Simulation summary

With r²SCAN, we obtain for InNbS2 [P-6m2] a ρ (I ∥ a) at room temperature of 73 μΩ cm and a ρ_c(300 K) of 67 μΩ cm. Calculations on LiCaSn [P-6m2] with r²SCAN yield a ρ (I ∥ a) at room temperature of 52 μΩ cm and a ρ_c(300 K) of 58 μΩ cm. With r²SCAN, we obtain for Ti2MnRh [P4/mmm] a ρ (I ∥ a) at room temperature of 10 μΩ cm and a ρ_c(300 K) of 14 μΩ cm. Calculations on LiSr4Tm3Se8 [R-3m] with r²SCAN yield a ρ (I ∥ a) at room temperature of 30 μΩ cm and a ρ_c(300 K) of 30 μΩ cm.